Calculations on HfCl4 adsorbed on a full inhibitor layer of FC6H4NH2 (bound by FC6H4NH2 → C6H5NF* + ½ H2; 5.4 per nm²), less one molecule per cell, on bare Cu(111) (1.48 nm² cell) with r2SCAN+rVV10 yield a smallest separation between an Hf atom of the molecule and an F atom of an inhibitor of 2.58 Å, a Hf height of the precursor above the pristine layer's top heavy atom of 2.1 Å and a net charge of the adsorbed molecule by Bader charge analysis of 0.02 e.